First-principles data

Crystal, Space group, System, Functional, Remark, Result
Al2CO, P63mc, (10-10) surface, band alignment in G0W0 (on r²SCAN's bands), -, G0W0 ionization potential of the most stable surface 6.02 eV; G0W0 electron affinity of the most stable surface 2.93 eV
Cs₂SHI(001) surface, P2₁/m, -, band alignment in G0W0 (on r²SCAN's bands), about 0.5 eV less on a face of like energy, G0W0 ionization potential of the most stable surface 6.77 eV; G0W0 electron affinity 0.81 eV
Cs₂OHCl(100) surface, P2₁/m, -, band alignment in G0W0 (on r²SCAN's bands), -, G0W0 ionization potential of the most stable surface 6.86 eV; G0W0 electron affinity 0.25 eV
CsK2Sc(PO4)2, P-3m1, (0001) surface, band alignment in G0W0 (on r²SCAN's bands), -, G0W0 ionization potential of the most stable surface 7.25 eV; G0W0 electron affinity of the most stable surface -0.66 eV
monoclinic aluminium niobate(001) surface, -, -, band alignment in G0W0 (on r²SCAN's bands), -, G0W0 ionization potential of the most stable surface 8.84 eV; G0W0 electron affinity of the most stable surface 2.91 eV
Ca₂Ge₃O₈(31-1) surface, C2/m, -, band alignment in G0W0 (on r²SCAN's bands), -, G0W0 ionization potential of the most stable surface 8.69 eV; G0W0 electron affinity 2.72 eV
MgNbO₄ (magnesium niobium oxide), P-1, (010) surface plane, band alignment in G0W0 (on r²SCAN's bands), -, G0W0 ionization potential of the most stable surface 6.98 eV; G0W0 electron affinity of the most stable surface 1.69 eV
Ba₅As₃O₁₂F(0001) surface, P6₃/m, -, band alignment in G0W0 (on r²SCAN's bands), -, G0W0 ionization potential of the most stable surface 7.42 eV; G0W0 electron affinity of the most stable surface 0.07 eV
ordered Cd₀.₈Zn₀.₂Te(312) surface, I-4, -, band alignment in G0W0 (on r²SCAN's bands), -, G0W0 ionization potential of the most stable surface 6.29 eV; G0W0 electron affinity 4.39 eV
Bi₂MgTe₄ (bismuth magnesium telluride), R-3m, (0001) surface plane, band alignment in G0W0 (on r²SCAN's bands), -, G0W0 ionization potential of the most stable surface 5.50 eV; G0W0 electron affinity 4.38 eV
AgTaF6, Fm-3m, (100) surface, band alignment in G0W0 (on r²SCAN's bands), -, G0W0 ionization potential of the most stable surface 9.50 eV; G0W0 electron affinity of the most stable surface 1.97 eV
AlSiP3, Pnma, (001) surface, band alignment in G0W0 (on r²SCAN's bands), -, G0W0 ionization potential of the most stable surface 5.76 eV; G0W0 electron affinity of the most stable surface 4.80 eV